Computed values

Crystal  Symmetry  Case  Functional  Remark  Result
amorphous Ga-Zn oxide (Ga:Zn = 1:2)  -  Zn atom (bonded to 4 O at 1.92 to 2.12 Å), defect-free, quenched sample 6  HSE06 on r²SCAN geometries  such values missed their lab check; a learned potential made the glass  ⁶⁷Zn quadrupolar coupling constant C_Q 27.7 MHz
the reaction Rh(CH2CHCH2)(CO)* → Rh(CH2CHCH2)* + CO* on Rh(100)  -  -  rev-vdW-DF2  -  rhodium-carbon distance in the activated complex (bond being broken) 2.69 Å; rigid-slab imaginary frequency at the first-order saddle point, given as a positive number 84 1/cm; net Bader charge on the adsorbate in the activated complex -0.35 e; change in forward activation energy on including zero-point energy -0.01 eV
hexagonal Ta5N6  P63/mcm  interstitial Ge diffusion  optB86b-vdW on r²SCAN geometries  not checked against measurements; a lower path may be missing; may be a little too low, as the path may rely on the cell's periodic images  in-plane migration barrier, (001) plane 3.36 eV; upper bound on the 3D migration barrier 6.96 eV; formation energy of the highest transition state for Ge migration, referenced to bulk Ge 7.68 eV
monoclinic HfO2  P21/c  Ti on Hf's site next to interstitial Li, charge -1, spin 1, about C1 symmetry, nucleus: Ti with 7 O at 2.09 to 2.38 Å and 1 Li at 2.31 Å, part of the defect and with the most spin  r²SCAN on HSE06 geometries  not checked against measurements; the sign means little, as η is near 1  C_Q(⁴⁷Ti) 21.5 MHz